Crystal & Theory & Thermal expansion contribution to the band gap temperature coefficient at 300 K [meV/K] & Lattice expansion contribution to the zero-point renormalization of the band gap [meV] & Thermal expansion (TE) correction to the static-lattice bandgap at 300 K [meV] \\
\hline
B3 BeTe & r²SCAN & 0.05 & 19 & 26 \\